Simulation summary

ordered PtSe1.6Te0.4 (P3m1) was studied in r²SCAN+D3(BJ), where its density of states within about 0.4 eV of the Fermi level equals 0.293 states/eV per atom.
Within HSE12s, the neutral V(P) defect (site 2 of 3) in Sr2AgCu3P4 (P-4m2) (supercell size: 30 atoms) is found to have a density of states within about 0.4 eV of the Fermi level of 0.284 states/eV per atom.
K2AuBr4 (P4/mmm) was studied in DFT-r2SCAN, where its density of states within about 0.4 eV of the Fermi level equals 0.306 states/eV per atom, its shear modulus (Hill average) equals 7.12 GPa, its Young's modulus (Hill average) equals 18.12 GPa, its elastic constant C11 equals 27.59 GPa, its elastic constant C12 equals 9.15 GPa and its elastic constant C13 equals 6.28 GPa.
The neutral V(P) defect (site 2 of 2) in GaAl6P3As4 (P-1) (supercell size: 28 atoms) was studied in DFT-PBEsol, where its density of states within about 0.4 eV of the Fermi level equals 0.247 states/eV per atom.
Within AM05, the Bi(Ti) defect in TiRh3 (Pm-3m) (1 in every 8 substituted) is found to have a density of states within about 0.4 eV of the Fermi level of 0.887 states/eV per atom.
The Ti(W) defect (next to 7 Ta and 7 W) in Ta7W5 (Cmmm) (1 in every 10 substituted) was studied in r²SCAN+SOC, where its density of states within about 0.4 eV of the Fermi level equals 0.905 states/eV per atom.
A neutral Ni vacancy in Pd2NiSe4 (Imma) (28-atom cell) was studied in r²SCAN+rVV10, where its density of states within about 0.4 eV of the Fermi level equals 0.536 states/eV per atom.
Within HSE12s, Ti substituting for Sc (11-fold site) in Sc6RuP2 (P31m) (1 in 18) is found to have a density of states within about 0.4 eV of the Fermi level of 0.588 states/eV per atom.
Within WC, the Sn(In) defect in MnAu5In (P4/mmm) (1 in every 4 substituted) is found to have a density of states within about 0.4 eV of the Fermi level of 0.439 states/eV per atom, a spin polarisation near the Fermi level of -26.82 %, a net spin moment of the cell of 17.71 μB and a largest spin moment on one atom of 4.018 μB.
The Ag(Pd) defect in VPd3 (P63/mmc) (1 in every 18 substituted) was studied in DFT-PBEsol, where its density of states within about 0.4 eV of the Fermi level equals 0.947 states/eV per atom, its spin polarisation near the Fermi level equals 47.95 %, its net spin moment of the cell equals 6.766 μB and its largest spin moment on one atom equals 1.063 μB.
Within DFT-HSE06, Fe2Si3 (P-3m1) is found to have a density of states within about 0.4 eV of the Fermi level of 0.446 states/eV per atom.
Sc4AgZn (P4/mmm) was studied in DFT-r2SCAN, where its density of states within about 0.4 eV of the Fermi level equals 1.261 states/eV per atom.
Within DFT (LDA), the neutral Mn(Mo) defect in TaNbMoMn (F-43m) (supercell size: 32 atoms) is found to have a density of states within about 0.4 eV of the Fermi level of 0.690 states/eV per atom.
The O(N) defect (next to 2 Nb, 1 Ti and 3 W) in TiNbW2N4 (Amm2) (1 in every 12 substituted) was studied in DFT-r2SCAN, where its density of states within about 0.4 eV of the Fermi level equals 0.348 states/eV per atom.
Within BEEF-vdW, the neutral V(Pd) defect (5-fold site) in La2Pd3InSn4 (P-4m2) (supercell size: 30 atoms) is found to have a density of states within about 0.4 eV of the Fermi level of 0.486 states/eV per atom.
Mo substituting for Ta in MgTiTa (P4/nmm) (1 in 8) was studied in r²SCAN+SOC, where its density of states within about 0.4 eV of the Fermi level equals 0.897 states/eV per atom.
A neutral Se vacancy (site 1 of 5) in Ta2W2S3Se5 (P3m1) (48-atom cell) was studied in r²SCAN+rVV10, where its density of states within about 0.4 eV of the Fermi level equals 0.357 states/eV per atom.
Ta5W2CN6 (P3m1) was studied in r²SCAN+SOC, where its density of states within about 0.4 eV of the Fermi level equals 0.287 states/eV per atom.
Within HISS, Y2AgSn (P4/mmm) is found to have a density of states within about 0.4 eV of the Fermi level of 0.568 states/eV per atom.
Co2Si (Pnma) was studied in v2-sregTM, where its density of states within about 0.4 eV of the Fermi level equals 0.758 states/eV per atom, its spin polarisation near the Fermi level equals -7.07 % and its largest spin moment on one atom equals 0.742 μB.
The Co(Pt) defect (site 2 of 4) in Ca2HfPt7P3 (F222) (1 in every 14 substituted) was studied in DFT-PBEsol, where its density of states within about 0.4 eV of the Fermi level equals 0.373 states/eV per atom.
Ta substituting for Zr in ZrTi4Mn (C2/m) (25% Ta) was studied in DFT-PBEsol, where its density of states within about 0.4 eV of the Fermi level equals 1.047 states/eV per atom.
Ba2Ag4InSn3 (P-4m2) was studied in HSEsol, where its density of states within about 0.4 eV of the Fermi level equals 0.437 states/eV per atom.
MgCu4In (F-43m) was studied in DFT-HSE06, where its density of states within about 0.4 eV of the Fermi level equals 0.337 states/eV per atom.
The neutral V(In) defect (site 2 of 2) in Au2In2BiSb (P-4m2) (supercell size: 24 atoms) was studied in LAK, where its density of states within about 0.4 eV of the Fermi level equals 0.392 states/eV per atom.
The B(C) defect (next to 2 Hf and 4 V) in Hf2VC3 (I4/mmm) (1 in every 15 substituted) was studied in DFT-r2SCAN, where its density of states within about 0.4 eV of the Fermi level equals 0.314 states/eV per atom.
The neutral V(Ti) defect (site 2 of 3) in Ti3MoNi4Si4 (Pm) (supercell size: 24 atoms) was studied in BLYP, where its density of states within about 0.4 eV of the Fermi level equals 0.590 states/eV per atom.
The Al(Ta) defect in anti-CdI2-type Ta2C (1 in every 18 substituted) was studied in DFT-PBEsol, where its density of states within about 0.4 eV of the Fermi level equals 0.331 states/eV per atom.
AgGa4Al3 (P-1) was studied in rVV10, where its density of states within about 0.4 eV of the Fermi level equals 0.395 states/eV per atom.
Hf4AlGe7 (C2) was studied in DFT-r2SCAN, where its density of states within about 0.4 eV of the Fermi level equals 0.208 states/eV per atom.
TaSn3S8 (P-3m1) was studied in optB88-vdW, where its density of states within about 0.4 eV of the Fermi level equals 0.199 states/eV per atom.
The Bi(Si) defect (site 2 of 3) in VSiC2 (P3m1) (1 in every 12 substituted) was studied in HSE12, where its density of states within about 0.4 eV of the Fermi level equals 0.171 states/eV per atom.